Mo2N(001) on top of cubic HfO2(111) was studied in r2SCAN+rVV10, where its smallest cross-interface atomic separation equals 2.14 Å and its interface dipole potential equals -0.10 eV.